{"formula": "the aqueous equilibrium [MoO2F3(OH)]²⁻ + HF ⇌ [MoO2F4]²⁻ + H2O", "xc": "DLPNO-CCSD(T)/CBS//B3LYP-D4 plus ωB97M-V/SMD solvation with no outer waters", "remark": "not checked against measurements, and ωB97M-V/SMD's mean absolute error on binding constants is 8.1 log units", "log10 of the equilibrium constant at 25 °C": 7.8}
{"formula": "aqueous-phase conversion of [SiO(OH)3]⁻ to [Si(C4H4O6)(OH)3]⁻ by C4H6O6 with release of H2O", "case": "ligand, in any protonation state: L-tartrate", "xc": "ωB97M-V/C-PCM//B3LYP-D4 with no outer waters", "remark": "not checked against measurements, and ωB97M-V/SMD's mean absolute error on binding constants is 8.1 log units", "log10 of the equilibrium constant at 25 °C": 13.4}
{"formula": "aqueous ligand substitution [ZrF(OH)3(H2O)2] + HF → [ZrF2(OH)2(H2O)2] + H2O", "xc": "ωB97M-V/SMD//B3LYP-D4 with 12 explicit outer waters plus a DLPNO-CCSD(T) correction found without them", "remark": "not checked against measurements, and ωB97M-V/SMD's mean absolute error on binding constants is 1.8 log units", "log10 of the equilibrium constant at 25 °C": 8.9}
{"formula": "aqueous-phase conversion of [TaF(OH)5]⁻ to [TaF2(OH)4]⁻ by HF with release of H2O", "xc": "ωB97M-V/C-PCM//B3LYP-D4 with no outer waters", "remark": "not checked against measurements, and ωB97M-V/SMD's mean absolute error on binding constants is 8.1 log units", "log10 of the equilibrium constant at 25 °C": 10.4}
{"formula": "the aqueous equilibrium [Si(OH)4] + C3H6O3 ⇌ [Si(C3H5O3)(OH)3] + H2O", "case": "ligand, in any protonation state: L-lactate", "xc": "DLPNO-CCSD(T)/CBS//B3LYP-D4 plus ωB97M-V/SMD solvation with no outer waters", "remark": "not checked against measurements, and ωB97M-V/SMD's mean absolute error on binding constants is 8.1 log units", "log10 of the equilibrium constant at 25 °C": -2.5}
{"formula": "the aqueous equilibrium [TaO(OH)4(H2O)]⁻ + H3PO4 ⇌ [Ta(HPO4)(OH)4(H2O)]⁻ + H2O", "case": "ligand, in any protonation state: phosphate", "xc": "ωB97M-V/SMD//B3LYP-D4 with no outer waters", "remark": "not checked against measurements, and ωB97M-V/SMD's mean absolute error on binding constants is 8.1 log units", "log10 of the equilibrium constant at 25 °C": 12.7, "standard Gibbs energy of reaction at 25 °C [kJ/mol]": -72.4}
{"formula": "aqueous ligand substitution [Si(H3SiO4)(OH)3] + H4SiO4 → [Si(H3SiO4)2(OH)2] + H2O", "case": "ligand, in any protonation state: silicate", "xc": "LC-ωPBE-D3(BJ)/SMD//B3LYP-D4 with no outer waters", "remark": "not checked against measurements, and ωB97M-V/SMD's mean absolute error on binding constants is 8.1 log units", "log10 of the equilibrium constant at 25 °C": 1.4}
{"formula": "the aqueous equilibrium [GeF(OH)4]⁻ + HF ⇌ [GeF2(OH)3]⁻ + H2O", "xc": "DLPNO-CCSD(T)/CBS//B3LYP-D4 plus ωB97M-V/SMD solvation with no outer waters", "remark": "not checked against measurements, and ωB97M-V/SMD's mean absolute error on binding constants is 8.1 log units", "log10 of the equilibrium constant at 25 °C": 9.3}
{"formula": "the aqueous equilibrium [GeF3(OH)2]⁻ + HF ⇌ [GeF4(OH)(H2O)]⁻", "xc": "ωB97M-V/SMD//B3LYP-D4 with 12 explicit outer waters plus a DLPNO-CCSD(T) correction found without them", "remark": "not checked against measurements, and ωB97M-V/SMD's mean absolute error on binding constants is 1.8 log units", "log10 of the equilibrium constant at 25 °C": 2.9}
{"formula": "the aqueous equilibrium [Ru(HO2)(OH)3(H2O)2] + H2O2 ⇌ [Ru(HO2)2(OH)2(H2O)2] + H2O", "case": "ligand, in any protonation state: peroxide", "xc": "PBE0-D3(BJ)/SMD//B3LYP-D4 with 12 explicit outer waters", "remark": "not checked against measurements, and ωB97M-V/SMD's mean absolute error on binding constants is 1.8 log units", "log10 of the equilibrium constant at 25 °C": 6.6}
{"formula": "reaction [VOF2(HF)(H2O)2]⁺ + HF ⇌ [VOF2(HF)2(H2O)]⁺ + H2O in aqueous solution", "xc": "r²SCAN-D4/SMD//B3LYP-D4 with no outer waters", "remark": "not checked against measurements, and ωB97M-V/SMD's mean absolute error on binding constants is 8.1 log units", "log10 of the equilibrium constant at 25 °C": -10.5}
{"formula": "aqueous equilibrium [AsCl2(OH)] + Cl⁻ + H⁺ ⇌ [AsCl3(H2O)]", "xc": "PBE0-D3(BJ)/SMD//B3LYP-D4 with 12 explicit outer waters", "remark": "not checked against measurements, and ωB97M-V/SMD's mean absolute error on binding constants is 1.8 log units", "log10 of the equilibrium constant at 25 °C": -8.6}
{"formula": "aqueous-phase conversion of [SbF5(OH)]⁻ to [SbF6]⁻ by HF with release of H2O", "xc": "PBE0-D3(BJ)/SMD//B3LYP-D4 with no outer waters", "remark": "not checked against measurements, and ωB97M-V/SMD's mean absolute error on binding constants is 8.1 log units", "log10 of the equilibrium constant at 25 °C": 2.9}
{"formula": "proton-assisted ligand exchange of aqueous [ZrCl(OH)3(H2O)2] with Cl⁻ ([ZrCl(OH)3(H2O)2] + Cl⁻ + H⁺ ⇌ [ZrCl2(OH)2(H2O)2] + H2O)", "xc": "PBE0-D3(BJ)/SMD//B3LYP-D4 with 12 explicit outer waters", "remark": "not checked against measurements, and ωB97M-V/SMD's mean absolute error on binding constants is 1.8 log units", "log10 of the equilibrium constant at 25 °C": -0.2}
{"formula": "aqueous-phase conversion of [Ge(HO2)(OH)4]⁻ to [Ge(HO2)2(OH)3]⁻ by H2O2 with release of H2O", "case": "ligand, in any protonation state: peroxide", "xc": "r²SCAN-D4/SMD//B3LYP-D4 with 12 explicit outer waters", "remark": "not checked against measurements, and ωB97M-V/SMD's mean absolute error on binding constants is 1.8 log units", "log10 of the equilibrium constant at 25 °C": 0.2}
{"formula": "aqueous ligand substitution [Hf(OH)4(H2O)2] + CH4N2O → [Hf(CH4N2O)(OH)4(H2O)] + H2O", "case": "ligand, in any protonation state: urea", "xc": "PBE0-D3(BJ)/SMD//B3LYP-D4 with no outer waters", "remark": "not checked against measurements, and ωB97M-V/SMD's mean absolute error on binding constants is 8.1 log units", "log10 of the equilibrium constant at 25 °C": 1.8}
{"formula": "aqueous ligand substitution [TaO(OH)3(H2O)2] + CH4N2O → [Ta(CH4N2O)(OH)5] + H2O", "case": "ligand, in any protonation state: urea", "xc": "DLPNO-CCSD(T)/CBS//B3LYP-D4 plus ωB97M-V/SMD solvation with no outer waters", "remark": "not checked against measurements, and ωB97M-V/SMD's mean absolute error on binding constants is 8.1 log units", "log10 of the equilibrium constant at 25 °C": -2.2}
{"formula": "aqueous-phase conversion of [VO2F(OH)]⁻ to [VO2F2]⁻ by HF with release of H2O", "xc": "PBE0-D3(BJ)/SMD//B3LYP-D4 with no outer waters", "remark": "not checked against measurements, and ωB97M-V/SMD's mean absolute error on binding constants is 8.1 log units", "log10 of the equilibrium constant at 25 °C": 6.3}
{"formula": "aqueous-phase conversion of [WO3(OH)]⁻ to [WO2(C6H6O7)(OH)]⁻ by C6H8O7 with release of H2O", "case": "ligand, in any protonation state: citrate", "xc": "ωB97M-V/SMD//B3LYP-D4 with no outer waters", "remark": "not checked against measurements, and ωB97M-V/SMD's mean absolute error on binding constants is 8.1 log units", "log10 of the equilibrium constant at 25 °C": 8.4, "standard Gibbs energy of reaction at 25 °C [kJ/mol]": -48.1}
{"formula": "aqueous-phase conversion of [TeOF2(OH)3]⁻ to [TeOF3(OH)2]⁻ by HF with release of H2O", "xc": "ωB97M-V/C-PCM//B3LYP-D4 with no outer waters", "remark": "not checked against measurements, and ωB97M-V/SMD's mean absolute error on binding constants is 8.1 log units", "log10 of the equilibrium constant at 25 °C": 4.2}
{"formula": "reaction of [Zr(OH)4(H2O)2] with C10H16N2O8 in water to give [Zr(C10H12N2O8)(H2O)2] and 4 H2O", "case": "ligand, in any protonation state: ethylenediaminetetraacetate", "xc": "ωB97M-V/C-PCM//B3LYP-D4 with no outer waters", "remark": "not checked against measurements, and ωB97M-V/SMD's mean absolute error on binding constants is 8.1 log units", "log10 of the equilibrium constant at 25 °C": 38.8}
{"formula": "aqueous ligand substitution [NbO(OH)3(H2O)2] + H2O2 → [NbO(O2)(OH)(H2O)3] + H2O", "case": "ligand, in any protonation state: peroxide", "xc": "ωB97M-V/C-PCM//B3LYP-D4 with no outer waters", "remark": "not checked against measurements, and ωB97M-V/SMD's mean absolute error on binding constants is 8.1 log units", "log10 of the equilibrium constant at 25 °C": 1.6}
{"formula": "ligand substitution in aqueous medium ([Hf(OH)4(H2O)2] + H⁺ + H2PO2⁻ ⇄ [Hf(H2PO2)(OH)3(H2O)2] + H2O)", "case": "ligand, in any protonation state: hypophosphite", "xc": "r²SCAN-D4/SMD//B3LYP-D4 with no outer waters and a literature proton hydration energy", "remark": "not checked against measurements, and ωB97M-V/SMD's mean absolute error on binding constants is 8.1 log units", "log10 of the equilibrium constant at 25 °C": 12.7}
{"formula": "aqueous ligand substitution [WO2(OH)2(H2O)2] + HF → [WO2F(OH)(H2O)2] + H2O", "xc": "r²SCAN-D4/SMD//B3LYP-D4 with no outer waters", "remark": "not checked against measurements, and ωB97M-V/SMD's mean absolute error on binding constants is 8.1 log units", "log10 of the equilibrium constant at 25 °C": 7.5}